compound & space group & system & functional & net magnetization [μB per atom] \\
\hline
Mn$_{2}$Cu$_{5}$O$_{6}$ & P$\bar{3}$1m, no. 162 & - & PBE+U & 0.54 \\
Fe$_{4}$CoPtNi$_{4}$ & Pm, no. 6 & +4.5% biaxial strain in the (001) plane & r²SCAN & 1.71 \\